Simulation summary

ZrSnPtS₆ (space group Cm, monoclinic) was studied in HSE06+D3(BJ), where its volume equals 20.1 Å³ per atom.

Ti₄CuAl₅ (space group P-6m2, hexagonal) was studied in r2SCAN, where its density equals 4.086 g/cm³, its mean distance to the nearest neighbour equals 2.763 Å, its lattice constant a equals 2.851 Å, its lattice constant c equals 22.52 Å and its mean distance from the Ti site to its 12 nearest neighbours equals 2.847 Å.

YRh₂B₂C (space group Fmmm, orthorhombic) was studied in WC, where its density of states within about 0.4 eV of the Fermi level equals 0.375 states/eV per atom.

Within HSEsol, Mg₃La₃Zn₂Al (space group P-62m, hexagonal) is found to have a bulk modulus of 48 GPa.

Within LDA, AuIn2Sn (space group I-4m2) is found to have a volume of 22.2 Å³ per atom.

ordered Hf₁.₅Ti₀.₅Ge (space group Fmm2, orthorhombic) was studied in PBEsol (remark: without LO-TO splitting), where its highest zone-center phonon frequency equals 279 cm⁻¹.

RbRhTe₂ (space group R3m, rhombohedral) was studied in PBEsol, where its volume equals 28.9 Å³ per atom.

Within SCAN, OsSi₂ (space group Fm-3m, cubic) is found to have a calculated band gap of 0.00 eV. As measured, OsSi2 (β-FeSi2 type, orthorhombic, Cmce) has a band gap of 1.4 eV (300 K, indirect).

Mg₂Pt (space group C2/c, monoclinic) was studied in HISS, where its calculated band gap equals 0.00 eV.

RbZnSb (space group P-6m2, hexagonal) (in the unit cell of KZnSb) was studied in HSE06, where its mean distance to the nearest neighbour equals 3.002 Å and its mean distance from the Rb site to its 12 nearest neighbours equals 3.769 Å.

Nb₂V₃Al (space group R-3m, rhombohedral) (-2.4% (11-20) biaxial strain) was studied in r²SCAN-L, where its density of states within about 0.2 eV of the Fermi level equals 1.060 states/eV per atom.

Cd3ZnS4 (space group P-4m2) was studied in evGW0@r²SCAN, where its calculated band gap equals 2.41 eV.